Calculated properties

## Sr2RhPt3Si4 [P-4m2], neutral interstitial Rh (Rh_i), 30-atom cell, μi = μi(pure element)
DFT (PBEsol) results
ΔEf: 2.1 eV

## Ga4Bi3Sb [P-43m]
HSE06 hybrid DFT results
remark: doubtful: it includes the strain energy of another functional's geometry
enthalpy of formation: -0.1 eV atom⁻¹

## VCr7 [I4/mmm]
PET-OMat-S (machine-learned potential) results
lowest optical-branch frequency at the BZ center (negative for an imaginary mode): 189.9 1/cm

## TiFe4In [F-43m]
DFT (PBEsol) results
remark: doubtful
electronic DOS in a window of about ±0.4 eV centered on the Fermi energy: 0.790 states/eV per atom
DOS spin polarization near EF: -3.74 %
largest atomic spin magnetic moment: 1.723 μ_B

## BaAuZnIn [R3m], (11-20) face, 4.5 Å thick layer
DFT-LDA results
WF: 3.1 eV

## TaW3S7Te [P3m1], Cl at the S position (Cl_S) (site 3 of 7), 1 out of 28
rVV10 results
electronic DOS in a window of about ±0.4 eV centered on the Fermi energy: 0.318 states/eV per atom

## ordered Sc0.5Al0.25In0.25N [Pm]
HSE06 hybrid DFT results
calculated Eg: 3.5 eV

## Fr3KBr2Cl2 [Cmmm]
r2SCAN meta-GGA results
remark: doubtful
harmonic average of the effective mass of holes over crystal directions: 1.330 m₀

## CaSe2O5 (calcium pyroselenite) [C2/c], (001) face, 13.4 Å thick layer
DFT (PBEsol) results
E_surf: 0.2 J/m2

## L12 FePd3 [Pm-3m], Sb at the Fe position (Sb_Fe), 11.1% Sb-doped
DFT (PBEsol) results
electronic DOS in a window of about ±0.4 eV centered on the Fermi energy: 0.998 states/eV per atom
DOS spin polarization near EF: -49.63 %
total magnetic moment per cell: 34.11 μ_B
largest atomic spin magnetic moment: 3.320 μ_B

## YSc4 [I4/mmm], (110) face, 9.3 Å thick layer
DFT-LDA results
electronic DOS in a window of about ±0.2 eV centered on the Fermi energy: 2.577 states/eV per atom

## cubic indium digermanate
HSE06 hybrid DFT results
calculated maximum gap around the Fermi energy: 3.155 eV
calculated electronic gap between occupied and empty levels: 3.155 eV
observed: In2Ge2O7 (C2/m): band gap 4.43 eV

## PdNi3GeSi [P3m1], (11-20) face, 7.9 Å thick layer
vdW-DF-cx results
remark: doubtful: it includes the strain energy of another functional's geometry
E_surf: 1.8 J/m2

## ordered Mg0.2Cd0.4Hg0.4S [Imm2], neutral Cd monovacancy (V_Cd) (site 2 of 2), 30-atom supercell
r²SCAN+D4 results
remark: doubtful: the moment doesn't fit the electron count, so bands are partly filled on this k-mesh
total magnetic moment per cell: 1.186 μ_B
largest atomic spin magnetic moment: 0.188 μ_B

## Mg6Rh2Pt [P-3m1], Ni at the Rh position (Ni_Rh), 1 out of 8
r2SCAN meta-GGA results
unit-cell parameter a: 4.510 Å
lattice parameter c: 8.505 Å
average distance from the dopant site to its 14 nearest neighbors: 2.958 Å
atomic volume change ΔΩ/Ω0: -0.057 %

## ZrTa2WC4 [R3m]
HSE06 hybrid DFT results
calculated Eg: 0.0 eV

## ordered CaAuAs0.5Sb0.5 [P3m1], neutral Au-on-As antisite defect (Au_As), 24-atom cell, μi = μi(pure element)
r2SCAN meta-GGA results
ΔEf: 0.7 eV

## Ti3Se [P1], S at the Se position (S_Se), 1 out of 8
r²SCAN+D3(BJ)-ATM results
electronic DOS in a window of about ±0.4 eV centered on the Fermi energy: 0.770 states/eV per atom

## CdHgSSe [Pmn21], (100) surface, 4.2 Å film
DFT (PBEsol) results
ionization potential: 5.8 eV

## rock salt americium monophosphide, (001) face, 8.4 Å thick layer
MS-B86bl results
magnetic moment: 3.0 μB per atom

## ordered ZrNi2In0.5Ga0.5 [P-3m1], (10-10) face, 7.2 Å thick layer
DFT (PBEsol) results
WF: 3.9 eV

## Ni5AsTe2 [I4/mmm], sheet, 1 layer
r²SCAN+D3(BJ) results
electronic DOS in a window of about ±0.2 eV centered on the Fermi energy: 0.676 states/eV per atom

## Sc9ZrAl2 [P4/mmm], Cd at the Al position (Cd_Al), 1 out of 4
BEEF-vdW results
energy of substitution: 0.5 eV

## Ga5AlAs3Sb3 [Cm], neutral F interstitial (F_i), 36-atom cell, μi = μi(pure element)
DFT-LDA results
remark: doubtful: it includes the strain energy of another functional's geometry
ΔEf: -3.1 eV

## Pb5SSe2Te2 [I4mm]
HSE06 hybrid DFT results
calculated direct gap Eg,dir: 0.929 eV

## perovskite gadolinium indate, (001) face, 8.3 Å thick layer
DFT (PBEsol) results
mean nearest-neighbour distance: 2.147 Å
slab thickness d between the centres of the outermost atoms: 7.190 Å
minimum interatomic distance: 2.085 Å

## LaH2Cl, neutral La monovacancy (V_La) in a sheet, 72-atom supercell
HSE12s results
remark: doubtful: the cell's symmetry or starting geometry may have kept it from a lower structure
ionization potential: 5.5 eV

## ordered InTe0.5S0.5 [R3m], 2D sheet, 3-layer stack
r²SCAN+D3(BJ) results
remark: doubtful
ionization potential: 5.9 eV

## ordered Mg0.25Hg0.75Se0.25Te0.75 [Pmm2]
HSEsol results
calculated Eg: 0.5 eV

## Mg4Pt2PdAg [R-3m], (11-20) face, 9.0 Å thick layer
HSE06 hybrid DFT results
calculated Eg: 0.0 eV

## A15 V3Pd [Pm-3n], Co at the vanadium position (Co_V), 1 out of 24
MACE-MPA-0 (machine-learned potential) results
energy of substitution: 0.3 eV

## RuNi2Al3 [P-3m1]
r²SCAN+rVV10 results
electronic DOS in a window of about ±0.4 eV centered on the Fermi energy: 0.486 states/eV per atom